Simulation summary

crystal  symmetry  functional  result
VCrMn intermetallic  P4mm, tetragonal  r²SCAN  V 3d orbital occupancy per atom 3.9; occupied V 3d band center relative to the Fermi level -1.81 eV; Cr 3d orbital occupancy per atom 5.1; occupied Cr 3d band center relative to the Fermi level -2.23 eV; Mn 3d orbital occupancy per atom 5.8; occupied Mn 3d band center relative to the Fermi level -2.60 eV
SrPd5Au7 intermetallic  Imm2, orthorhombic  r²SCAN  N(EF) including spin-orbit coupling 0.43 per eV per atom
Sc2PdSn2 intermetallic  C2/m, monoclinic  r²SCAN  elastic tensor component C46 -2.3 GPa
GdBi4O8  Cm  r²SCAN  maximum local spin magnetic moment μ_spin within a sphere 6.86 μB
Sc4Co3Cu  P4/mmm  r²SCAN  Sc 3d projected DOS at the Fermi level (states/eV per Sc atom) 0.44; Co 3d projected DOS at the Fermi level (states/eV per Co atom) 0.16; Cu 3d projected DOS at the Fermi level (states/eV per Cu atom) 0.12
AuCl2  P-1  r2SCAN+rVV10  elastic tensor component C11 32.9 GPa; elastic tensor component C12 8.1 GPa; elastic tensor component C13 17.9 GPa; elastic tensor component C22 27.5 GPa; elastic tensor component C23 15.1 GPa; elastic tensor component C33 38.8 GPa
RbLiBeH4 (rubidium lithium beryllium hydride)  P21/m, monoclinic  r²SCAN  volume per atom 12 Å³ per atom
Cs3Rb3SrI8 (cesium rubidium strontium iodide)  R-3m, rhombohedral  r2SCAN+rVV10  Cs 5p orbital occupancy per atom 6.0; mean energy of the filled cesium 5p states measured from the valence band edge -6.88 eV; Rb 4p orbital occupancy per atom 6.0; mean energy of the filled rubidium 4p states measured from the valence band edge -9.36 eV; I 5p orbital occupancy per atom 5.8; mean energy of the filled iodine 5p states measured from the valence band edge -0.47 eV
Hf2Te3Se  P-3m1, trigonal  r2SCAN+rVV10  resistivity–mean free path product along the worst axis 850 ×10⁻¹⁶ Ω m²
NdBrCl2  P21/m, monoclinic  r2SCAN+rVV10  E_form -2.6 eV/atom
K2HfGe2O7  C2/c  r²SCAN  K 3p orbital occupancy per atom 6.0; mean energy of the filled potassium 3p states measured from the valence band edge -11.29 eV; Hf 5d orbital occupancy per atom 1.7; mean energy of the filled hafnium 5d states measured from the valence band edge -2.75 eV; Ge 4s orbital occupancy per atom 0.5; mean energy of the filled germanium 4s states measured from the valence band edge -6.69 eV
MgHf2Zn6 intermetallic  P6/mmm, hexagonal  r²SCAN  g(EF) 0.34 per eV per atom
Lu5Ge3O  P63/mcm, hexagonal  r²SCAN  volume per atom 20 Å³ per atom
Y6Rh2Al intermetallic  Immm, orthorhombic  r²SCAN  Y 4d projected DOS at the Fermi level (states/eV per Y atom) 0.79; Rh 4d projected DOS at the Fermi level (states/eV per Rh atom) 0.16; Al 3p projected DOS at the Fermi level (states/eV per Al atom) 0.37
Cs2ZnPb intermetallic  Cmcm, orthorhombic  r²SCAN  mean atoms-in-molecules (AIM) charge on Cs 0.66 e; mean atoms-in-molecules (AIM) charge on Zn -0.23 e; mean atoms-in-molecules (AIM) charge on Pb -1.10 e
Cd2I3Br  Pmm2, orthorhombic  r2SCAN+rVV10 shifted to the HSE06 gap  refractive index na at 589 nm 2.09; index of refraction for b-polarized light (589 nm) 2.14; real part of the refractive index for E ∥ c at 589 nm 2.15
AgMnTaS4 (silver manganese tantalum sulfide)  Imma, orthorhombic  r²SCAN  elastic tensor component C44 25.2 GPa; elastic tensor component C55 30.6 GPa; elastic tensor component C66 8.5 GPa
Sb4S5Cl2  Pnma, orthorhombic  r2SCAN+rVV10  mean energy of the filled chlorine 3p states measured from the valence band edge -2.96 eV
Ba8PtAu2In  P2/m  r²SCAN  volume per atom 50 Å³ per atom
Sc2TiCo2 intermetallic  C2/c, monoclinic  r²SCAN  EFG tensor eigenvalue Vzz for Sc 2.56 ×10²¹ V/m²; electric field gradient asymmetry η at the scandium nucleus 0.81; modulus of the scandium nuclear quadrupole coupling e²Qq/h 13.6 MHz; highest-frequency Sc NQR line 2.71 MHz; EFG tensor eigenvalue Vzz for Ti -3.83 ×10²¹ V/m²; electric field gradient asymmetry η at the titanium nucleus 0.68
Na2In3GaBr6  C2/m  r2SCAN+rVV10  E_form -1.0 eV/atom
Ca3Au3In intermetallic  Pnma, orthorhombic  r²SCAN  elastic tensor component C11 80.9 GPa; elastic tensor component C12 53.6 GPa; elastic tensor component C13 37.0 GPa; elastic tensor component C22 86.4 GPa; elastic tensor component C23 54.3 GPa; elastic tensor component C33 70.6 GPa
C6H6LiNO4  P21/c, monoclinic  r2SCAN+rVV10  bulk modulus 25 GPa
Tl3Sm2TmSe6 (thallium samarium thulium selenide)  C2/m, monoclinic  r2SCAN+rVV10  effective mass of electrons at an angle of 2° to the crystallographic a axis 0.52 m_0; effective mass of electrons along the crystallographic b axis 0.64 m_0; electron effective mass at 2° from the normal to the ab plane 4.3 m_0
Pd3Ag8  C2/m  r²SCAN  450 nm reflectance 51 %; 550 nm reflectance 57 %; 633 nm reflectance 61 %; 650 nm reflectance 62 %
Pd4Au5Ga intermetallic  C2/m, monoclinic  r²SCAN  mean interband ε″ (800–2500 nm) 31
SrPt2S3 (strontium platinum sulfide)  P41212, tetragonal  r²SCAN  hull distance 86 meV atom⁻¹; E_coh 4.77 eV/atom; mass per unit volume 6.87 g/cm3; SOC-corrected formation energy -1.081 eV/atom
Cu2FeAsO6  P1, triclinic  r2SCAN+U  elastic tensor component C11 338 GPa; elastic tensor component C12 153 GPa; elastic tensor component C13 121 GPa; elastic tensor component C22 299 GPa; elastic tensor component C23 123 GPa; elastic tensor component C33 280 GPa
Rb2BaO2 (rubidium barium oxide)  P21/c, monoclinic  r2SCAN+rVV10  elastic tensor component C44 8.7 GPa; elastic tensor component C55 7.6 GPa; elastic tensor component C66 7.5 GPa; elastic tensor component C15 -2.6 GPa; elastic tensor component C25 0.5 GPa; elastic tensor component C35 1.0 GPa
lutetium oxide chloride  R-3m, rhombohedral  r2SCAN+rVV10 shifted to the HSE06 gap  RI (long-wavelength limit) 1.89; high-frequency dielectric constant ε∞ 3.57; n at 589 nm 1.92; birefringence Δn at long wavelengths 0.026; optical birefringence at 589 nm 0.028; Vd 50
Na2CdSn  P63/mmc  r²SCAN  E_form -0.3 eV/atom
Sr3Mg2Ag4 intermetallic  C2/m, monoclinic  r²SCAN  volume-specific absorption cross-section σ_abs/V of a small sphere in H₂O (400–700 nm) 35 μm²/μm³; volume-specific absorption cross-section σ_abs/V of a small sphere in H₂O (700–1350 nm) 4.8 μm²/μm³